Compound & Case & Functional & Remark & Maxwellian-averaged ionization rate coefficient at an electron temperature of 2 eV [m³/s] & Maxwellian-averaged ionization rate coefficient at an electron temperature of 3 eV [m³/s] & Maxwellian-averaged ionization rate coefficient at an electron temperature of 5 eV [m³/s] & Maxwellian-averaged ionization rate coefficient at an electron temperature of 10 eV [m³/s] \\
\hline
gaseous MnO2Cl & name: chlorodioxomanganese & binary-encounter-Bethe (BEB) theory on Hartree-Fock orbitals with an ωB97M-V threshold & not checked against measurements; its ionization threshold is unsure; Hartree-Fock's electronic state may differ from DFT's; a ground state's spin is unsure & 9e-17 & 9.5e-16 & 7.6e-15 & 4.6e-14 \\
gaseous NbCl5(OH2) & name: aquapentachloroniobium & binary-encounter-Bethe (BEB) theory on Hartree-Fock orbitals with an ωB97M-V threshold & not checked against measurements; Hartree-Fock's electronic state may differ from DFT's & 2.7e-16 & 2.9e-15 & 2.3e-14 & 1.3e-13 \\
gaseous CdCl & name: cadmium monochloride & binary-encounter-Bethe (BEB) theory on Hartree-Fock orbitals with an ωB97M-V threshold & not checked against measurements & 3.6e-16 & 2.4e-15 & 1.4e-14 & 6.1e-14 \\
gaseous c-Si6H12 & name: cyclohexasilane & binary-encounter-Bethe (BEB) theory on Hartree-Fock orbitals with an ωB97M-V threshold & not checked against measurements & 7.5e-16 & 6.2e-15 & 4e-14 & 1.9e-13 \\
gaseous PdF2 & name: palladium difluoride & binary-encounter-Bethe (BEB) theory on Hartree-Fock orbitals with an ωB97M-V threshold & not checked against measurements; Hartree-Fock's electronic state may differ from DFT's; a ground state's spin is unsure & 2.3e-17 & 3.3e-16 & 3.5e-15 & 2.7e-14 \\
gaseous TaCl4(dmae) & name: tetrachloro(2-dimethylaminoethoxo)tantalum & binary-encounter-Bethe (BEB) theory on Hartree-Fock orbitals with an ωB97M-V threshold & not checked against measurements; Hartree-Fock's electronic state may differ from DFT's & 3.8e-16 & 3.9e-15 & 3.1e-14 & 1.8e-13 \\
gaseous tBu & name: tert-butyl radical & binary-encounter-Bethe (BEB) theory on Hartree-Fock orbitals with an ωB97M-V threshold & not checked against measurements & 4.9e-16 & 2.7e-15 & 1.5e-14 & 7.4e-14 \\
gaseous MoEtCl4 & name: tetrachloro(ethyl)molybdenum & binary-encounter-Bethe (BEB) theory on Hartree-Fock orbitals with an ωB97M-V threshold & not checked against measurements; Hartree-Fock's electronic state may differ from DFT's & 4.3e-16 & 3.7e-15 & 2.6e-14 & 1.4e-13 \\